DFT-LDA predicts that ZrCd in P4/nmm (remark: doubtful: it includes the strain energy of another functional's geometry) has a formation energy of -0.14 eV/atom.

DFT-LDA predicts that the (100) surface of BaAg2Al2 intermetallic in I4/mmm (slab thickness = 8.9 Å) has a calculated band gap of 0.00 eV.

HSE06 hybrid DFT predicts that neutral interstitial O (O(i)) in Pd5Cu4 intermetallic in I4/mmm (supercell of 27 atoms) has a density of states within about 0.4 eV of the Fermi level of 0.461 states/eV per atom.

HSE06 hybrid DFT gives a neutral vacancy on the Zn sublattice (VZn) in BaZnGa intermetallic in Pnma (24-atom supercell, referenced to the pure elements) (remark: doubtful: it includes the strain energy of another functional's geometry) a formation energy of 0.90 eV.

DFT (PBEsol) predicts that Ir substituting for Rh in ScRhTe in F-43m (1 in 8) has a substitution energy of 0.60 eV.

SG4 gives Hf on the Sn site (HfSn) in Cu2ZnSnSe4 (copper zinc tin selenide) in I-42m (1/5 substitution) a substitution energy of -1.55 eV.

HSEsol gives ScCo2NiC in P4/mmm a density of states within about 0.4 eV of the Fermi level of 0.300 states/eV per atom.

rVV10 predicts that a sheet of Sb2AsSe2 in C2/m (1 layer) has an ionization potential of 4.28 eV.

DFT-LDA predicts that NbMoAs4 (niobium molybdenum arsenide) in P2/m has a density of states within about 0.4 eV of the Fermi level of 0.374 states/eV per atom.

HISS gives Sc4Mn4SiGe3 in Pm (remark: not the ground state) a density of states within about 0.4 eV of the Fermi level of 0.333 states/eV per atom, a spin polarisation near the Fermi level of -64.69 % and a largest spin moment on one atom of 4.229 μB.

r2SCAN meta-GGA gives neutral interstitial B (B(i)) in Sc2NiIn8 intermetallic in P4/mmm (33-atom supercell, referenced to the pure elements) a formation energy of 1.97 eV.

DFT-LDA gives the (001) surface of TiCoP in Pnma (6.8 Å film) a work function of 3.95 eV.

DFT (PBEsol) gives Au substituting for Cu in Mg5CuO6 in C2/m (1 in 4) a substitution energy of 2.38 eV.

rVV10 predicts that a sheet of HfTiSSe3 in Pm (layer count 1) has a work function of 5.49 eV.

rev-vdW-DF2 predicts that Ag on the Zn site (AgZn) (site 4 of 4) in MgZn2O3 (magnesium zinc oxide) in P3m1 (1/16 substitution) has a net spin moment of the cell of 0.983 μB and a largest spin moment on one atom of 0.275 μB.

HSE06 hybrid DFT gives HfNb2B4 (hafnium niobium boride) in Immm a density of states within about 0.2 eV of the Fermi level of 0.133 states/eV per atom.